| compound | symmetry | functional | remark | result |
|---|---|---|---|---|
| orthorhombic KO3 (potassium oxide) | Imm2, no. 44 | DFT-r2SCAN | - | mass density 1.95 g/cc; decomposition energy ΔE_d (compound minus competing phases) 61 meV/atom; cohesive energy 3.00 eV atom⁻¹ |
| monoclinic SmLuO3 (samarium lutetium oxide) | Cm, no. 8 | DFT-PBE | 4f levels left out | theoretical energy band gap 3.60 eV |
| CsFe(CN)3 | R3m | DFT-PBEsol | - | average volume per atom 15.1 Å3/atom |
| Li2YCuAs2 | P3m1 | DFT-r2SCAN | - | magnetic moment per atom 0.00 μB per atom |